harmonic transition-state theory on rev-vdW-DF2 run on reaction Al(acac)Cl* → Al(acac)* + Cl* on Al-terminated NiAl(100), acac: acetylacetonate (remark: this method missed its lab check on barriers; an earlier saddle may be higher) finished: log10 of the forward rate constant in s⁻¹ (200 °C) = 6.5, log10 of the forward rate constant in s⁻¹ (300 °C) = 7.6, log10 of the forward rate constant in s⁻¹ (400 °C) = 8.4, log10 of the backward rate constant in s⁻¹ (300 °C, per site at unit coverages) = 11.1